Simulation summary

Q: What does DFT-r2SCAN give for tetragonal trivanadium heptaoxide [I4/mmm, #139] (remark: the magnetic order is undecided)?
A: The site magnetic moment (max.) is 0.82 μ_B, the J<sub>s</sub> is 0.10 T, the unsigned degree of spin polarisation at E<sub>F</sub> is 89 % and the magnetic energy difference ΔE = E<sub>other</sub> − E<sub>FM</sub> (lowest-energy other order) is 1 meV per magnetic atom.

Q: What does DFT-r2SCAN give for orthorhombic MgRuRhIrGeSi [Pnma, #62]?
A: The formation energy is -0.5 eV atom⁻¹.

Task: estimate the DFT-r2SCAN result for the (100) surface plane of pararammelsbergite (nickel diarsenide) (no spin).
Answer: work function Φ 5.0 eV

Task: estimate the DFT-r2SCAN result for the (103) surface plane of chalcopyrite copper iron disulfide.
Answer: E<sub>surf</sub> 0.8 J m-2

Q: What does DFT-HSE06 give for orthorhombic ordered Mg<sub>0.5</sub>Zn<sub>0.5</sub>O [Imma, #74]?
A: The calculated energy band gap is 3.7 eV.
In experiments on Mg0.5Zn0.5O (alloy), the band gap is 4.5 eV (film, metastable solid solution).

Q: What does r2SCAN+U give for Mg4NiMn2FeO8 [I4/mmm]?
A: The calculated density is 4.73 g/cm³ and the energy relative to the most stable decomposition products is 50 meV/atom.

Task: estimate the DFT-r2SCAN result for hexagonal Nd<sub>3</sub>Ni<sub>7</sub>B<sub>2</sub> [P6<sub>3</sub>/mmc, #194].
Answer: volume 14 Å3/atom

Task: estimate the DFT-r2SCAN result for the (110) surface plane of monoclinic Ir<sub>2</sub>CuGa<sub>3</sub> [C2, #5].
Answer: E<sub>surf</sub> 1.4 J m-2

Task: estimate the RPBE result for the (001) surface plane of tetragonal Mn<sub>2</sub>ZnAl [P4/mmm, #123] (slab: large).
Answer: H adsorption energy (RPBE) -0.43 eV, N adsorption energy (RPBE) -1.21 eV and hydrogen adsorption energy minus nitrogen adsorption energy calculated with the RPBE functional 0.78 eV

Q: What does DFT-r2SCAN give for hexagonal KNbO<sub>2</sub> [P-62m, #189]?
A: The volume is 13 Å3/atom.

Task: estimate the r2SCAN+U+rVV10 result for monoclinic Cu<sub>17</sub>Al<sub>16</sub>Si<sub>4</sub>O<sub>42</sub> [Cm, #8] (remark: the magnetic order is undecided).
Answer: site magnetic moment (max.) 0.74 μ_B, J<sub>s</sub> 0.04 T, unsigned degree of spin polarisation at E<sub>F</sub> 100 % and magnetic energy difference ΔE = E<sub>other</sub> − E<sub>FM</sub> (lowest-energy other order) -1 meV per magnetic atom

Task: estimate the DFT-r2SCAN result for EuB2O4 [P21/c].
Answer: calculated density 5.60 g/cm³, energy relative to the most stable decomposition products -1 meV/atom and atomisation energy per atom 6.58 eV atom⁻¹
As measured, EuB2O4 (Pbcn) has a density of 4.61 g/cm³.